Simulation summary

We ran r2SCAN molecular dynamics on the recoil ejection of CuF from the surface of clean Cu(111) + 1.5 F/nm² (kick along the outward normal to the group CuF as a whole with ligands that it shared with its neighbours, which has 9 Cu-Cu and 2 F-Cu bonds to the surface and whose Cu lies 1.40 Å below the highest atom, 0.66 nm² cell at 0 K, one trajectory after a recoil of 5.423 eV) (remark: may be off, as the trajectory didn't conserve energy well) and found that its ΔE$_{pot}$ at 144.79 fs is 4.50 eV.

We ran r2SCAN+rVV10 on r2SCAN geometries on cleavage through a sheet of interstitial H in the (0001) plane of Ru (space group P6$_3$/mmc) (3.95 H per nm² or 1 per 4 primitive cells of the plane, neutral cell, cut between atomic planes 2.13 Å apart) and found that its E$_{seg}$ per H atom (bulk → relaxed cleavage surface, negative values weaken cohesion) is -0.98 eV and its relative shift of the relaxed separation work from the pure-crystal value is -9.4 %.

When the aqueous [VO$_4$]³⁻ ion (tetrahedral, singlet) is calculated with ωB97M-V/SMD//B3LYP-D4 with no outer waters, the V–oxo Wiberg bond index is 1.25.

When an H atom (neighbours Zn at 1.72 Å (which has 4 O), In at 1.89 Å (4 O); nearest O at 2.49 and 2.52 Å) at interstitial H (charge 0; as H on metal; nearest metals Zn at 1.7 Å, In at 1.9 Å, In at 3.4 Å, In at 3.5 Å and Zn at 3.6 Å) in amorphous 3:1:1 indium-gallium-zinc oxide is calculated with HSE06 on r2SCAN geometries (remark: a learned potential made the glass; the structure isn't a minimum in HSE06; this form is never the stable one in HSE06), the ¹H Fermi contact hyperfine coupling is 490 MHz, the ¹H HFCC (smallest-magnitude principal component) is 487 MHz, the ¹H A-tensor principal value (middle by absolute value) is 488 MHz and the principal value of A(¹H) with the largest magnitude is 494 MHz.

We ran LAK on r2SCAN geometries on an In atom (bonded to 5 O and 1 H; to 6 O without the defect; 1.99 Å from the defect) at an O vacancy holding two H (charge +2; as one H on metal and a hydroxyl; the missing O was bonded to 2 In and 1 Zn; nearest metals In at 2.0 Å, In at 2.1 Å, Zn at 2.3 Å, In at 3.2 Å and Zn at 3.3 Å) in amorphous 5:1:3 indium-gallium-zinc oxide (remark: such values missed their lab check, which had only other elements; a learned potential made the glass; the sign means little, as η is near 1) and found that its quadrupole coupling constant C_Q of ¹¹⁵In is -105 MHz.

When Al on Si's site next to interstitial Cu in α-quartz SiO2 (space group P3221) (charge -1, spin 1/2, about C2 symmetry, nucleus: O with 2 Si at 1.59 to 1.65 Å, 3.54 Å from the atom with the most spin, mean of 2 alike) is calculated with DD-PBE0 on HSE06 geometries (remark: this charge is never the stable one), the ¹⁷O isotropic hyperfine coupling constant is -11.3 MHz, the anisotropic ¹⁷O hyperfine coupling constant b (A∥ = a + 2b) is -1.97 MHz, the ¹⁷O C$_Q$ is -5.58 MHz and the atomic spin population (Voronoi partitioning) is 0.013 electrons.

When gaseous BaCl2⁻ (doublet, anion of: barium dichloride) is calculated with ωB97X-D3(BJ), the center-to-ligand Ba-Cl separation is 2.785 angstrom and the Cl-Ba-Cl bond angle is 118 deg.

When an O atom (bonded to 2 In and 2 Zn; 3.51 Å from the defect) at an O vacancy (charge +2; the missing O was bonded to 2 In, 1 Ga and 1 Zn; nearest metals In at 1.9 Å, Zn at 2.0 Å, Ga at 2.4 Å, In at 2.6 Å and Zn at 3.2 Å) in amorphous 1:1:4 indium-gallium-zinc oxide is calculated with r2SCAN (remark: such values missed their lab check; a learned potential made the glass), the ¹⁷O C_Q is 2.76 MHz and the quadrupolar asymmetry parameter η$_Q$ is 0.12.

We ran r2SCAN+rVV10 on a surface O atom (bonded to 2 Hf, and to Si of the adsorbate; accepting an H bond from O; 0.1 Å below the adsorbate-free surface's top heavy atom) beside reacted SiMe3Cl (split into C3H9Si (on O) and Cl (on Hf)) on hydroxylated monoclinic HfO$_2$(001) surface (7.6 bridging OH/nm²) (coverage 0.95 per nm²) (remark: other products may be lower) and found that its shortest O–Hf bond length is 2.10 angstrom, its distance from O to its farthest bonded Hf neighbor is 2.23 angstrom, its length of the O-Si bond to the adsorbed species is 1.71 angstrom and its H···A distance as acceptor A in O–H···A is 2.27 angstrom.

When the reaction CCHCHCHC* → CHCHCHC* + C* on Al-terminated γ-TiAl(110) is calculated with rev-vdW-DF2 (remark: this method missed its lab check), the activation barrier relative to the adsorbed reactant is 1.65 eV.

We ran HSE06 on a Bi-for-Si substitution ($\mathrm{Bi_{Si}}$) in β-Si$_3$N$_4$ (net spin 0 μB at charge +1 and 1 μB at charge 0) (remark: one charge is never the lowest (negative U); such values missed their lab check) and found that its emission FWHM at 0 K for electron capture in charge state +1 is 0.62 eV and its photoluminescence linewidth at 0 K for recombination of a valence-band hole with the defect in charge state 0 is 0.58 eV.

When the W2N (fcc metal with ordered N in half of its octahedral holes)(001) / bcc W(110) junction (listed from the bottom up, matched at 3:8 surface cells, strained by up to 2.3%, each crystal's close-packed rows turned from the last one's by 8°) is calculated with RPBE (remark: the same calculation in r2SCAN missed its lab check; an idealized interface; a lower structure may exist), the work of adhesion (W$_{adh}$) between the lower W$_2$N slab and the upper tungsten slab is 4.32 J/m².

When one Co atom on defect-free freestanding single-layer 1H-WS$_2$ (at the transition state for passing through) is calculated with r2SCAN+rVV10, the out-of-plane distance from the centre plane of the sheet is 0.00 angstrom, the Bader charge of Co is 0.21 e, the site-projected moment of Co (Hirshfeld scheme) is 0.56 μ_B, the net spin moment is 1 μ_B, the distance of closest approach between Co and W atoms is 2.19 angstrom and the distance of closest approach between Co and S atoms is 2.40 angstrom.

We ran transition-state theory on optB88-vdW//r2SCAN+rVV10 on the reaction OH* + phenol → OPh* + H2O on a-Al$_2$O$_3$ (7.2 OH/nm²) (1.11 nm² cell, gas at 10 Pa) (remark: r2SCAN+rVV10 missed its lab check on sticking probabilities; one patch of a glass that a learned potential made; the slab has a lower form) and found that its log10(k$_{rev}$/s⁻¹) at 250 °C is 11.2 and its log10 of the fraction of impinging molecules that react at 250 °C is -0.8.

We ran LDA on r2SCAN geometries on slip by 1/3[2-1-10] on (0001) in BN (space group P6$_3$mc) (in the shuffle set) (remark: not checked against measurements) and found that its unstable stacking fault energy γ$_{usf}$ with relaxation only normal to the slip plane is 7457 mJ/m².

We ran r2SCAN+rVV10 on one HCl molecule in non-crystalline SiOCN with 11 atom % H (represented by Si$_{40}$O$_{40}$N$_{18}$C$_{10}$H$_{14}$) (at one cell's bottleneck, in a ring of 10 Si, 3 C, 2 N and 5 O atoms, centred 2.26 Å from the nearest atom of the undisturbed glass, closest contact H to O 1.34 Å) (remark: not checked against measurements; the glass is a bond-switching model; for the intact gas, which may also react with the glass) and found that its bottleneck energy of the easiest permeation path through the glass, relative to the permeant in vacuum is 1.12 eV, its energy barrier for diffusion along the easiest path through the glass (highest point minus lowest-energy site) is 1.68 eV and its ZPE correction to the activation energy of permeation is 0.06 eV.